Computed values

## ZrSnSe4, atomically thin sheet
optB88-vdW results
density of electronic states g(E) within roughly 0.2 eV on either side of the Fermi level: 0.232 states/eV per atom

## PbGe4 (space group I-4m2, #119), +1.2% biaxial strain parallel to (001)
optB88-vdW results
remark: doubtful
density of electronic states g(E) within roughly 0.2 eV on either side of the Fermi level: 0.158 states/eV per atom

## Sr2TiFeO6 (space group Fm-3m, #225), +3% [110] uniaxial strain, lateral dimensions fixed
vdW-DF2 results
remark: doubtful
density of electronic states g(E) within roughly 0.2 eV on either side of the Fermi level: 0.235 states/eV per atom
spin polarization near EF: 35.27 %
largest on-site spin moment: 3.154 μB

## Ir3In (space group Pm-3m)
rev-vdW-DF2 results
density of electronic states g(E) within roughly 0.2 eV on either side of the Fermi level: 1.067 states/eV per atom
Hill-averaged shear modulus GH: 88.93 GPa
Young's modulus (Voigt–Reuss–Hill average): 239.3 GPa
elastic stiffness c11: 325.4 GPa
elastic stiffness c12: 224.9 GPa
elastic stiffness c44: 130.4 GPa

## B2 AlRu (space group Pm-3m, #221)
PBEsol results
density of electronic states g(E) within roughly 0.2 eV on either side of the Fermi level: 0.779 states/eV per atom
avg. Fermi velocity vF: 5.668 10⁵ m/s

## In7Sb (space group P-6m2, #187)
PBE results
remark: doubtful
density of electronic states g(E) within roughly 0.2 eV on either side of the Fermi level: 0.510 states/eV per atom

## LaVO3 (space group Pm-3m)
LDA results
remark: not the ground state
density of electronic states g(E) within roughly 0.2 eV on either side of the Fermi level: 0.531 states/eV per atom

## CoRhAl (space group P3m1, #156)
PBE results
density of electronic states g(E) within roughly 0.2 eV on either side of the Fermi level: 0.883 states/eV per atom
avg. Fermi velocity vF: 2.958 10⁵ m/s
spin polarization near EF: -36.68 %
largest on-site spin moment: 0.990 μB

## CuCo2CrO4 (space group C2/m, #12), +1% biaxial strain parallel to (001)
LDA results
density of electronic states g(E) within roughly 0.2 eV on either side of the Fermi level: 0.298 states/eV per atom
spin polarization near EF: 5.75 %
largest on-site spin moment: 3.406 μB

## HfTa2Si6 (space group C222)
rSCAN results
density of electronic states g(E) within roughly 0.2 eV on either side of the Fermi level: 0.202 states/eV per atom

## ZrPtSe4 (space group P-3m1, #164), -0.8% biaxial strain parallel to (0001)
vdW-DF-cx results
density of electronic states g(E) within roughly 0.2 eV on either side of the Fermi level: 0.151 states/eV per atom

## Ta3NbC4 (space group Pmm2, #25)
PBE results
density of electronic states g(E) within roughly 0.2 eV on either side of the Fermi level: 0.849 states/eV per atom

## CoNiGeSi (space group Pm, #6)
RPBE results
density of electronic states g(E) within roughly 0.2 eV on either side of the Fermi level: 0.400 states/eV per atom

## TiMoSe2Te2 (space group P-6m2, #187)
r2SCAN+rVV10 results
density of electronic states g(E) within roughly 0.2 eV on either side of the Fermi level: 0.333 states/eV per atom

## CaLa2CrO6 (space group R-3, #148)
PBEsol+U results
density of electronic states g(E) within roughly 0.2 eV on either side of the Fermi level: 0.482 states/eV per atom
spin polarization near EF: 100 %
largest on-site spin moment: 2.295 μB

## La2RuFeSi2 (space group P-4m2, #115)
PBEsol results
density of electronic states g(E) within roughly 0.2 eV on either side of the Fermi level: 0.821 states/eV per atom

## Cr3Fe3GaBi (space group Pm, #6), under uniaxial strain of -1.5% in the [100] direction
PBEsol results
remark: doubtful
density of electronic states g(E) within roughly 0.2 eV on either side of the Fermi level: 0.872 states/eV per atom
spin polarization near EF: 6.13 %
largest on-site spin moment: 1.877 μB
strain-induced change in total energy: 2.296 meV per atom
uniaxial normal stress (compression negative): -2.135 GPa

## SnSi2CGe2 (space group Imm2, #44)
WC results
density of electronic states g(E) within roughly 0.2 eV on either side of the Fermi level: 0.224 states/eV per atom

## RuIr3Ni2Si3 (space group P3m1), -1% uniaxial strain along [0001]
r2SCAN+rVV10 results
density of electronic states g(E) within roughly 0.2 eV on either side of the Fermi level: 0.649 states/eV per atom

## indium sesquitelluride (In2Te3), atomically thin sheet, at the lattice parameters of Sb2Te3
PBEsol results
remark: doubtful
density of electronic states g(E) within roughly 0.2 eV on either side of the Fermi level: 0.406 states/eV per atom

## CeOTe (space group P3m1), -0.8% biaxial strain in the (11-20) plane
LDA results
remark: doubtful
density of electronic states g(E) within roughly 0.2 eV on either side of the Fermi level: 0.736 states/eV per atom
spin polarization near EF: 19.06 %

## Ba2LaIrO6 (space group R-3, #148), +2.4% (0001) biaxial strain, out-of-plane dimension fixed
revPBE results
density of electronic states g(E) within roughly 0.2 eV on either side of the Fermi level: 0.388 states/eV per atom
spin polarization near EF: -93.65 %
largest on-site spin moment: 1.151 μB

## CrWN2 (space group R-3m)
LDA results
remark: not the ground state
density of electronic states g(E) within roughly 0.2 eV on either side of the Fermi level: 0.723 states/eV per atom
avg. Fermi velocity vF: 3.553 10⁵ m/s
spin polarization near EF: 39.87 %
largest on-site spin moment: 2.396 μB

## Zr4CoAu (space group I422)
PBE results
density of electronic states g(E) within roughly 0.2 eV on either side of the Fermi level: 1.289 states/eV per atom

## GaAlO3 (space group Pm-3m, #221), at the lattice parameters of InAlO3
r2SCAN results
density of electronic states g(E) within roughly 0.2 eV on either side of the Fermi level: 0.377 states/eV per atom
Hill-averaged shear modulus GH: 67.28 GPa
Young's modulus (Voigt–Reuss–Hill average): 177.8 GPa
elastic stiffness c11: 253.8 GPa
elastic stiffness c12: 122.0 GPa
elastic stiffness c44: 68.22 GPa

## In3SbSe3Te3 (space group Pm, #6), at the lattice parameters of Bi3SbSe3Te3
PBE+D3(BJ) results
density of electronic states g(E) within roughly 0.2 eV on either side of the Fermi level: 0.189 states/eV per atom

## Ga2Pt (space group P4/mmm, #123)
PBE results
density of electronic states g(E) within roughly 0.2 eV on either side of the Fermi level: 0.513 states/eV per atom
avg. Fermi velocity vF: 6.736 10⁵ m/s

## Ni3In2Sb2 (space group Cm, #8), +3% biaxial strain parallel to (010)
optB86b-vdW results
density of electronic states g(E) within roughly 0.2 eV on either side of the Fermi level: 0.450 states/eV per atom

## Mg2Sn2STe3 (space group Pmmm)
PBEsol results
density of electronic states g(E) within roughly 0.2 eV on either side of the Fermi level: 0.103 states/eV per atom

## Mn4HgPb (space group P-6m2, #187), -1.2% biaxial strain parallel to (10-10)
WC results
density of electronic states g(E) within roughly 0.2 eV on either side of the Fermi level: 0.921 states/eV per atom
spin polarization near EF: 16.01 %
largest on-site spin moment: 3.337 μB

## Cs2PbHgBr6 (space group P4/mmm, #123)
PBE results
remark: doubtful
density of electronic states g(E) within roughly 0.2 eV on either side of the Fermi level: 0.024 states/eV per atom

## PbSiSb2 (space group R3m)
LDA results
density of electronic states g(E) within roughly 0.2 eV on either side of the Fermi level: 0.418 states/eV per atom
avg. Fermi velocity vF: 6.415 10⁵ m/s